Computed values

monoclinic Al6PtNi3Ru2 [Cm] by SCAN (remark: doubtful: it includes the strain energy of another functional's geometry) → energy of mixing from RuNi2Al3 and RuPt2Al3 in the Cmmm structure -3.734 meV/atom